Computed values

When AgGaO2 (space group I-42d) is calculated with PBE, the heat of formation is -1.2 eV atom⁻¹.

When Ir3ZnN (space group Pm-3m) is calculated with PBE, the heat of formation is 0.5 eV atom⁻¹.

We ran PBEsol on ScB₄As₅ (space group R3m) and found that its heat of formation is 0.0 eV atom⁻¹.

When GeTiO4 (space group Cmmm) is calculated with PBEsol, the heat of formation is -2.5 eV atom⁻¹.